Crystal & Space group & System & Method & Remark & Result \\
\hline
Ba$_3$SrTa$_2$O$_9$ & P$\bar{3}$m1, #164 & - & HSE06 & - & ΔH$_f$ -3.08 eV per atom \\
Au$_4$O$_3$ & I4$_1$/amd, #141 & - & HSE06 & - & mean atomic volume 16.5 A^3/atom \\
MoRu$_3$Si$_2$ & P4/mmm, #123 & - & HSE06 & - & frequency of the lowest Γ-point optical mode (negative values denote imaginary frequencies) 43.61 cm⁻¹ \\
rubidium tellurite & P321, #150 & +1.5% biaxial strain in the (0001) plane, other dimensions held & PET-OMAD-S (machine-learned potential) & without LO-TO splitting & maximum zone-center phonon frequency (no LO-TO splitting) 728 cm⁻¹ \\